1. m-HfO2, tin-tin pair (Sn_Hf–Sn_Hf), charge -1, spin 1/2, about C1 symmetry, nucleus: O with 3 Hf at 2.12 to 2.20 Å and 1 Sn at 2.36 Å, 2.36 Å from the atom with the most spin: PBEsol on HSE06 geometries (remark: this charge is never the stable one) isotropic part of the ¹⁷O hyperfine tensor -45.4 MHz, electron–nuclear dipolar coupling constant T for ¹⁷O (A∥ = A_iso + 2T) -7.91 MHz, spin density integrated over the atom's Voronoi cell 0.067 electrons